DFT results

When La10Si8N3 (P-62m) is calculated with r2SCAN meta-GGA, the small-sphere absorption in water over the 400–700 nm range is 12 μm²/μm³ and the small-sphere absorption in water over the 700–1350 nm range is 4.6 μm²/μm³. When Os2Dy (P63/mmc) is calculated with r2SCAN meta-GGA, the reflectance at a wavelength of 450 nm is 58 %, the reflectance at a wavelength of 550 nm is 62 %, the reflectance at a wavelength of 633 nm is 64 % and the reflectance at a wavelength of 650 nm is 63 %. When SnO5S (C2/c) is calculated with r2SCAN meta-GGA, the d_NN(S–O) is 1.47 Å and the d_NN(Sn–O) is 1.92 Å. When PdBaO2 (Cmcm) is calculated with r2SCAN meta-GGA, the slope of E_g versus pressure is -57.0 meV/GPa, the computed ∂E_g/∂(ln V) is 3.94 eV and the bulk modulus under hydrostatic loading is 69.1 GPa. We ran r2SCAN+rVV10 on TbSm2Cs3Se6 (C2/m) (remark: 4f levels left out) and found that its ΔE_hull is 2 meV per atom and its density is 5.62 g/cm3. We ran r2SCAN+U on Ni2Fe3VP6O24 (R3) and found that its volume per atom is 11.8 Å3/atom. We ran r2SCAN meta-GGA on Sn3Y2Sb (I41/amd) and found that its interband imaginary permittivity ε″ at 0.5 eV is 86, its interband imaginary permittivity ε″ at 0.75 eV is 51, its interband imaginary permittivity ε″ at 1 eV is 35, its interband imaginary permittivity ε″ at 1.25 eV is 31, its interband imaginary permittivity ε″ at 1.5 eV is 24 and its interband imaginary permittivity ε″ at 2 eV is 17. When TlSeS (C2) is calculated with r2SCAN+rVV10, the volume per atom is 26.8 Å3/atom. When C5H4Br2CuN (P21/c) is calculated with r2SCAN+rVV10, the modulus of rigidity is 5.7 GPa, the E is 15.2 GPa, the Poisson's coefficient ν is 0.34, the density is 2.93 g/cm3, the bulk modulus under hydrostatic loading is 15.7 GPa and the A_U is 1.4. When Tl2SbBr5 (C2) is calculated with r2SCAN+rVV10, the m_h* along b is 0.61 m_e, the m* of holes at 6° from the c-axis is 0.79 m_e and the hole effective mass at 6° from the a* axis is 7.0 m_e. When BiGa4In (P6/mmm) is calculated with r2SCAN meta-GGA, the N(E_F) including spin-orbit coupling is 0.42 per eV per atom. We ran r2SCAN meta-GGA on BaAuInSn2 (Imm2) and found that its volume per atom is 28.4 Å3/atom. When Pd8Bi2S (Immm) is calculated with r2SCAN meta-GGA, the computed band gap including spin-orbit coupling is 0.00 eV. When YMg11Pd (C2/m) is calculated with r2SCAN meta-GGA, the modulus of rigidity is 28.5 GPa, the E is 71.1 GPa, the Poisson's coefficient ν is 0.25, the density is 2.67 g/cm3, the bulk modulus under hydrostatic loading is 47.0 GPa and the A_U is 0.45. When Ga4Zn2La3 (C2/m) is calculated with r2SCAN meta-GGA, the average atomic basin volume of lanthanum from Bader analysis is 24.1 Å^3, the average atomic basin volume of zinc from Bader analysis is 20.8 Å^3 and the average atomic basin volume of gallium from Bader analysis is 25.1 Å^3. We ran r2SCAN+rVV10 on Na3SmBr6 (R-3) and found that its elastic constant C15 is -0.4 GPa. We ran r2SCAN meta-GGA on Ga3Pt4Ba2Ge (P-4m2) and found that its small-sphere absorption in water over the 400–700 nm range is 26 μm²/μm³ and its small-sphere absorption in water over the 700–1350 nm range is 5.0 μm²/μm³. When AuRuF6 (R-3) is calculated with r2SCAN meta-GGA, the VB effective density of states at room temperature is 2.8e+20 cm^-3, the energy separation to the next valence band of the same spin is 0.00 eV and the E_VBM − E_VBM(opposite spin) is 0.32 eV. When Pt5Bi2 (C2/c) is calculated with r2SCAN meta-GGA, the Pt 5d projected DOS at the Fermi level (states/eV per Pt atom) is 0.46, the Bi 6s projected DOS at the Fermi level (states/eV per Bi atom) is 0.083 and the Bi 6p projected DOS at the Fermi level (states/eV per Bi atom) is 0.39. We ran r2SCAN meta-GGA on Rh2HfMg (Fm-3m) and found that its reflection dip wavelength λ_dip is 550 nm and its minimum reflectance of the dip is 27 %. When Ba2MnInS5 (Cmc21) is calculated with r2SCAN+rVV10, the In quadrupolar coupling constant C_Q (absolute value) is 115 MHz and the In NQR frequency ν_NQR (highest line) is 18.2 MHz. We ran r2SCAN meta-GGA on NbZrB2 (Amm2) and found that its Zr 4d projected DOS at the Fermi level (states/eV per Zr atom) is 0.53, its Nb 4d projected DOS at the Fermi level (states/eV per Nb atom) is 0.64 and its B 2p projected DOS at the Fermi level (states/eV per B atom) is 0.075. When Sn3LiI8 (R-3m) is calculated with r2SCAN+rVV10, the DOS(E_F) is 0.74 per eV per atom. We ran r2SCAN meta-GGA on BeTmRbS3 (Cmcm) and found that its d_NN(Be–S) is 2.08 Å, its d_NN(Tm–S) is 2.66 Å and its d_NN(Rb–S) is 3.38 Å.